Simulation summary

* C interface diffusion at the Ru(0001) ∥ TiN(111) CSL interface (Ti termination), matched at 16:13 surface cells, rotated by 13.9°, TiN strained by 0.3% and 0.3%: DFT (PBEsol) (remark: the same calculation in r2SCAN missed its lab check; an idealized interface) energy of the substitutional C above the most stable state of C there 1.86 eV, energy of the interstitial C above the most stable state of C there 0.00 eV
* C diffusion along the coincidence interface of Ru(0001) with Ta-terminated WC-type TaN(0001), matched at 16:13 surface cells, rotated by 13.9°, TaN strained by 2.2% and 2.2%: DFT (r2SCAN) (remark: this method missed its lab check; an idealized interface; metastable, as the host can rebuild around the defect) energy of the substitutional C above the most stable state of C there 2.76 eV
* C diffusion along the Σ5 (310)[001] symmetric tilt grain boundary in fcc Ir: DFT (PBEsol) (remark: the same calculation in r2SCAN missed its lab check) energy of the substitutional C above the most stable state of C there 1.36 eV, energy of the interstitial C above the most stable state of C there 0.00 eV